1. Ti₄Nb₄Mo₄CoCu₃ (P4̄3m): AM05 (remark: doubtful: it includes the strain energy of another functional's geometry) ΔE_mix vs. F4̄3m TiNbMoCo and F4̄3m TiNbMoCu 9.892 meV/atom
2. Ti₄Nb₄Mo₄Co₃Cu (P4̄3m): optB88-vdW (remark: doubtful: it includes the strain energy of another functional's geometry) ΔE_mix vs. F4̄3m TiNbMoCo and F4̄3m TiNbMoCu 9.658 meV/atom